Simulation summary

Task: estimate the LDA on r2SCAN+rVV10 geometries result for a freestanding (101)-oriented rutile GeO2 (P42/mnm) film 6 cation layers thick (2×1 supercell, 2 × (O adsorbed as peroxide) per 46 Å² cell on each surface) (remark: not checked against measurements).
Answer: surface energy (mean of both faces, relative to the crystal and free O2 at 0 K) 2.03 J/m², energy relative to the bulk rutile (P42/mnm) phase and free O2 at 0 K 489.0 meV per cation, energy change from the bare film (per O added as a peroxide, taking up O2, negative if favorable) 0.124 eV and magnitude of the difference between its faces' vacuum levels 0.00 eV

Q: What does r2SCAN+rVV10 give for an unsupported 6-cation-layer Hf0.5Zr0.5O2 (001) slab cleaved from the tetragonal P42/nmc phase (Miller indices referred to a 3.6 × 3.6 × 5.2 Å cell, alternating Hf and Zr planes, 1 O each replaced by 2 Cl per surface per 26 Å² cell) (remark: not checked against measurements; it may have no barrier to the lower form; only metastable)?
A: The surface energy (mean of both faces, relative to the crystal and free HCl and H2O at 0 K) is 1.40 J/m², the energy relative to the bulk monoclinic (P21/c) phase and free HCl and H2O at 0 K is 467.4 meV per cation and the energy above the lowest structure found for this film is 202 meV per cation.

Q: What does r2SCAN on r2SCAN+rVV10 geometries give for an m-ZrO2 (010) slab in vacuum (P21/c, 5 cation layers) (uncovered surfaces) (remark: not checked against measurements)?
A: The surface energy (mean of both faces) is 1.40 J/m², the energy relative to the bulk monoclinic (P21/c) phase is 469.0 meV per cation and the magnitude of the difference between its faces' vacuum levels is 0.00 eV.

Q: What does one-shot HSE06 on r2SCAN+rVV10 orbitals and geometries give for c-CeO2(110) (fluorite, Fm-3m, free-standing slab, 8 cation layers) (O-to-N exchange at 3:2, 1× per face per 42 Å² cell) (remark: not checked against measurements)?
A: The surface energy (mean of both faces, relative to the crystal and free NH3 and H2O at 0 K) is 2.99 J/m², the energy relative to the bulk cubic (fluorite, Fm-3m) phase and free NH3 and H2O at 0 K is 971.2 meV per cation, the energy change from the bare film (per 3 O replaced by 2 N, taking up NH3 and giving off H2O, negative if favorable) is 4.748 eV and the change in ionisation energy from the bare film (from the bulk band edge, mean of both faces) is -0.67 eV.

Task: estimate the LDA on r2SCAN+rVV10 geometries result for a free-standing (01-11) film of 6 cation layers cut from hexagonal (P-3m1) La2O3 (indices based on a 3.9 × 3.9 × 6.1 Å unit cell, 2×1 supercell, coverage of 8 H2O per 55 Å² on each side) (remark: the same calculation in r2SCAN+rVV10 missed its lab check).
Answer: surface energy (mean of both faces, relative to the crystal and free H2O at 0 K) -2.07 J/m² and energy change from the bare film (per H2O taken up, negative if favorable) -1.247 eV

Task: estimate the r2SCAN+rVV10 result for an unsupported 6-cation-layer HfO2 (001) slab cleaved from the tetragonal P42/nmc phase (orientation referred to a 3.6 Å × 3.6 Å × 5.2 Å cell, in-plane strain ε_xx = ε_yy = -1.5%, uncovered faces) (remark: not checked against measurements; it may have no barrier to the lower form; only metastable).
Answer: surface energy (mean of both faces, relative to the equally strained crystal) 1.74 J/m², energy relative to the bulk monoclinic (P21/c) phase without strain 605.5 meV per cation, energy above the lowest structure found for this film 26 meV per cation and magnitude of the difference between its faces' vacuum levels 0.00 eV

Q: What does HSE06 on r2SCAN+rVV10 geometries give for a freestanding (101)-oriented rutile SnO2 (P42/mnm) film 2 cation layers thick (uncovered surfaces) (remark: not checked against measurements)?
A: The surface energy (mean of both faces) is 1.50 J/m², the energy relative to the bulk rutile (P42/mnm) phase is 1276.1 meV per cation and the magnitude of the difference between its faces' vacuum levels is 0.00 eV.